DFT results

V_Si-2H complex near the Si4O5N2/Si(001) interface, 1.0 Å deep in Si, measured from interface 1
functional: HISS
remark: one site in one model; a nearby site is lower; a lower state of another sort isn't counted; not checked against measurements
−ΔE for the capture of 2 free H atoms, with q = -1 before and after capture: 6.19 eV
−ΔE for the capture of 2 free H atoms, with q = -2 before and after capture: 6.24 eV